Ag₂ZnGeSeS₃ (#8) was studied in HSE06, where its theoretical lowest direct bandgap equals 1.44 eV.

Ba₇PbCu₂₄O₃₂ (#69) was studied in r2SCAN+U, where its V/N equals 14.8 Å³ per atom.

The (1 1 1) surface plane of LaB₆ (#221) was studied in r2SCAN, where its r²SCAN adsorption energy of O equals -1.293 eV.

orthorhombic LaGaO₃ (#62) was studied in r2SCAN, where its E_f equals -2.96 eV/atom.

Ca₈Mg₈SbO₄(AsO₄)₇F₈ (#5) was studied in r2SCANh, where its theoretical band-gap energy equals 5.64 eV.

Within r2SCAN+rVV10, alpha-PbO (P4/nmm) is found to have a density ρ of 9.30 g/cm^3, a decomposition energy (negative if stable) of -198 meV/atom and an atomization energy per atom of 4.21 eV/atom. In experiments on it, the density is 9.35 g/cm³ (litharge (tetragonal)) and the cohesive energy is 3.4214 eV per atom (red, 0 K).

Within PBEsol, ordered Hf₀.₅Ti₀.₅W₂ (#216) is found to have a shear modulus of elasticity of 95 GPa and an elastic modulus of 251 GPa.

Within r2SCAN, PrPt₂Al₃ (#12) is found to have an E_f of -1.10 eV/atom.

SrIn₂Se₄ (#70) was studied in r2SCAN+rVV10, where its bulk modulus B_0 equals 36 GPa.

Within r2SCAN, Pd₁₅PtSn₄ (#123) is found to have a shear modulus of elasticity of 56 GPa and an elastic modulus of 151 GPa.

BiO2 (C2/c) was studied in r2SCAN, where its ion-clamped dielectric constant (r²SCAN) equals 6.29.

Within r2SCAN+rVV10, the (0 1 0) surface plane of Sc₅SbSe₄ (#71) is found to have a surface energy γ of 0.67 J/m^2.

Within r2SCAN, S in an interstitial position (Sᵢ) in ZnIn₂GeN₄ (#121) (remark: with the framework broken) is found to have a binding energy of an extra sulfur atom to the host lattice of -3.05 eV.

Within r2SCAN+D4, SbTe (#164) is found to have a density ρ of 6.34 g/cm^3 and a N(E_F) of 0.017 per eV per atom.

Within r2SCAN, the (101) surface of Sr3Ni2O6 (I4/mmm) is found to have a vacuum work function of 4.49 eV.

Within r2SCAN, CdGa2Se2S2 (C2) is found to have a V/N of 24.4 Å³ per atom.

Na₂GeSe₃ (#14) was studied in r2SCAN, where its ε_STH − ε_VBM equals 0.55 eV and its energy gain upon hole self-trapping equals 0.08 eV.

Within a fit to the RPA's screening (on r2SCAN's bands), YAB (YAl3(BO3)4) (R32) is found to have an inverse screening length of 1.49 Å⁻¹.

Within r2SCAN+rVV10, the (1 1 0) surface plane of Zr₂TiO₆ (#60) is found to have an ionization potential of 6.75 eV.

Within r2SCAN+rVV10, MnNbSe₅ (#11) is found to have an E_f of -0.74 eV/atom.

Ti₈O₁₃ (#148) was studied in r2SCANh, where its theoretical band-gap energy equals 0.67 eV.

Within r2SCAN, the (101̄0) surface plane of Nb₅Al₃C (#193) (slab: large) is found to have a r²SCAN adsorption energy of F of -1.728 eV.

Na2ZrTe3 (C2/m) was studied in HSE06, where its theoretical band-gap energy equals 1.34 eV.

CoPd3Si8 (Pm-3m) was studied in PBEsol, where its E_f equals -0.37 eV/atom.

Within r2SCAN, HP3-SiS₂ is found to have a density ρ of 2.28 g/cm^3, a decomposition energy (negative if stable) of 22 meV/atom and an atomization energy per atom of 4.26 eV/atom. In experiments on SiS2 (Ibam), the cohesive energy is 4.21 eV per atom (heats of formation). In experiments on SiS2 (orthorhombic, Ibam), the density is 2.02 g/cm³.

β-NaFeO2-type LiInS₂ was studied in HSE06, where its theoretical band-gap energy equals 3.32 eV. Experimentally, LiInS2 (Pna21) has a band gap of 3.57 eV (298 K).

Within r2SCAN, SrCu₂O₃ (#65) is found to have a V/N of 13.2 Å³ per atom.

Hf₂Mn₃Ge (#194) was studied in r2SCAN, where its formation energy of the most stable exchange antisite pair equals 0.84 eV.

Within r2SCAN, sudburyite (PdSb) (P63/mmc) is found to have a bulk modulus B_0 of 115 GPa.

Within r2SCAN, Sr4Cu2O7 (Cmmm) is found to have a bulk modulus B_0 of 58 GPa.

FeAlB (Pmma) was studied in r2SCAN, where its density ρ equals 5.34 g/cm^3, its decomposition energy (negative if stable) equals 135 meV/atom, its atomization energy per atom equals 4.96 eV/atom and its N(E_F) equals 0.33 per eV per atom.

Within HSE06, Sr₃Nb₂O₈ (#166) is found to have a theoretical lowest direct bandgap of 5.89 eV, a theoretical band gap including spin-orbit coupling of 5.84 eV, a density ρ of 4.67 g/cm^3 and a decomposition energy (negative if stable) of 50 meV/atom.